According to band alignment (HSE06, as a correction to r2SCAN+rVV10), the SbO5P (110) surface [C2/c, #15] (against: SiC) has a ΔEc vs cubic SiC (HSE06) of -2.89 eV, a HSE06 VBO for holes coming from cubic SiC of 5.60 eV and a limiting injection barrier from cubic SiC (HSE06) of -2.89 eV.